Simulation summary

We ran DFT-LDA on IrPt2S6 (C2/m) and found that its DOS within ~0.2 eV of E_F is 0.441 states/eV per atom.
When NbRu6Al5 (Immm, #71) is calculated with GGA-PBEsol, the lowest Γ-point phonon frequency excluding acoustic modes (imaginary reported as negative) is 124.9 cm⁻¹.
We ran LDA+U on Ca2ZnO3 (Immm) (remark: without LO-TO splitting) and found that its highest optical phonon frequency at Γ is 482 cm⁻¹.
We ran r2SCAN+rVV10 on vanadium replacing Ti in Zr3Ti2Sb3 (P6_3/mcm, #193) (1 in 8) and found that its DOS within ~0.4 eV of E_F is 0.836 states/eV per atom.